{"compound": "ScGaAl6N8", "space_group": "Pm, no. 6", "method": "MS1", "calculated largest eigenvalue gap in the neighborhood of the Fermi level [eV]": 4.116, "calculated ε(lowest unoccupied) − ε(highest occupied) [eV]": 4.116}
{"compound": "1T-SiTe2", "space_group": "P-3m1, no. 164", "system": "point defect Nb(Si), substitution level 1/18", "method": "LDA (VWN)", "remark": "doubtful", "average DOS within approximately ±0.4 eV of the Fermi level [states/eV per atom]": 0.455}
{"compound": "Fe2Ir5Ni2", "space_group": "C2/m", "system": "(100) surface, 10.5 Å film", "method": "PBEsol", "remark": "not the ground state", "total magnetic moment per atom [μB per atom]": 0.68}
{"compound": "cubic pyrochlore Ca2Nb2O7", "system": "point defect Pt(Nb), substitution level 1/8", "method": "RS-DDH", "calculated largest eigenvalue gap in the neighborhood of the Fermi level [eV]": 2.586, "calculated ε(lowest unoccupied) − ε(highest occupied) [eV]": 0.064, "total magnetic moment per cell [Bohr magnetons]": 1, "highest spin moment of any atom [Bohr magnetons]": 0.207, "expt.": "undoped Ca2Nb2O7 (phase not stated): band gap 4.3 eV (powder)"}